Computed values

Crystal & Symmetry & Method & Average volume per atom [Å3/atom] \\
\hline
trigonal Rb3Cd2NiCl9 & P-3m1 & r²SCAN+U+rVV10 & 25.9 \\
Zr4CoC2 & Cmcm & r²SCAN & 15.7 \\